Computed values

Formula; Symmetry; Functional; Density [g/cm³]; Energy above competing phases [meV/atom]; Cohesive energy [eV/atom]; measured
SiO₂; #141; DFT-r2SCAN; 3.90; 213; 6.26; SiO2 (phase not stated): density 2.65 g/cm³ (crystalline), cohesive energy 6.444 eV per atom (atomization enthalpy of polymeric solid)
Ca₃HfO₅; #12; DFT-r2SCAN; 4.84; 107; 6.33; -